DFT results

Task: estimate the HISS result for a regular O atom near the interface of amorphous Al2O3 on amorphous InGaZnO4 (6.6 Å into the amorphous InGaZnO4 from interface 2, total charge +1, reaction: O-H → H on another O, sought towards the channel's middle) (remark: one path at one site in one model; may include a change elsewhere in the stack; not checked against measurements).
Answer: activation barrier in the forward direction 1.59 eV

Task: estimate the PBEsol ΔSCF on r²SCAN+rVV10 geometries result for an I atom (in HfI3; bonded to Hf; one of 3 alike) of reacted HfI4 (split into HfI3 (on N) and I (on Si)) on amorphous Si3N4 with 4.3 NH2 and 4.3 NH per nm² (coverage 0.86 per nm²) (remark: not checked against measurements; one small patch, and a learned potential made the glass; the surface is metastable, as it has a lower form; other products may be lower).
Answer: I 3d5/2 binding energy shift relative to I bonded to Hf in gas-phase HfI4 -3.79 eV

Q: What does r²SCAN + Boltzmann transport with electron-phonon scattering give for B2 AuZn in Pm-3m (remark: this method missed its lab check; the lattice has imaginary phonons at 295 K in one or more functionals; the phonons aren't converged)?
A: The phonon contribution to the electrical resistivity at 295 K is 10.5 micro-ohm cm and the EMFP at 295 K (ρλ product / phonon-limited resistivity) is 7.88 nm.

Task: estimate the PBE0-D3(BJ)//ωB97X-D3(BJ) result for the gas-phase dissociative electron attachment e⁻ + SiMe2(SiH3) → SiMe2⁻ + SiH3 (remark: not checked against measurements).
Answer: thermochemical threshold at 0 K 1.91 eV

Q: What does HSE give for a pair made of the O vacancy and substitutional C on the O site in ordered Hf0.5Zr0.5O2 in Pc, monoclinic (polar orthorhombic phase, Hf and Zr in alternate (001) planes, charge -1, spin 1/2, on the O site with 1 Hf and 2 Zr at a mean 2.11 Å and the O site with 2 Hf and 2 Zr at a mean 2.19 Å, about C1 symmetry, nucleus: Hf with 6 O at 2.09 to 2.29 Å and 1 C at 2.15 Å, 6.14 Å from the atom with the most spin) (remark: this charge is never the stable one; the isotropic part lacks core polarization)?
A: The isotropic hyperfine coupling constant of ¹⁷⁷Hf is 40.7 MHz and the axial hyperfine constant b of hafnium-177 with A∥ = a + 2b is 1.44 MHz.

Task: estimate the LDA result for wurtzite AlN alloyed with Li and Ti at 2.08% and 4.17% of the cation sites, respectively (fully relaxed, single Al45Ti2LiN48 SQS, single domain) (remark: not checked against measurements).
Answer: stress-form piezoelectric constant (e33) 1.79 C m⁻², stress-form piezoelectric constant (e31) -0.66 C m⁻², stress-form piezoelectric constant (e15) -0.34 C m⁻² and clamped-film piezoelectric coefficient e31,f -1.29 C m⁻²

Q: What does LAK ΔSCF on r²SCAN geometries give for the nearest metal to an H on metal at interstitial H (charge -1) in amorphous In-Zn oxide (In:Zn = 2:1) (remark: not checked against measurements; a learned potential made the glass; without the cell's charged background, about 0.2 eV higher per unit of positive charge; some sites aren't minima in HSE06; most sites probably have a lower form)?
A: The average In 3d binding energy shift for 4 sites occupied by In, with respect to the In average in the defect-free film is -0.04 eV, the lowest In 3d chemical shift from the mean indium binding energy in the defect-free film (4 sites where the atom is indium) is -0.19 eV and the In 3d binding energy minus its mean over In atoms in the defect-free film, highest of 4 sites where the atom in question is In is 0.21 eV.

Q: What does r²SCAN give for a Ga atom (bonded to 4 O; 3.07 Å from the defect) at interstitial H (charge +1; as a hydroxyl; nearest metals Ga at 2.4 Å, In at 2.6 Å, In at 2.9 Å, Zn at 3.0 Å and Ga at 3.1 Å) in amorphous oxide with a metal composition of In:Ga:Zn = 2:3:1 (remark: not checked against measurements; a learned potential made the glass; includes a lasting rearrangement of the glass; without the cell's charged background, about 0.2 eV higher per unit of positive charge; with the core hole its sign may differ)?
A: The Ga 1s binding energy shift in the initial-state approximation, relative to the Ga mean in the pristine film is -0.07 eV and the initial-state ΔBE(Ga 1s) vs. the same atom without the defect is 0.07 eV.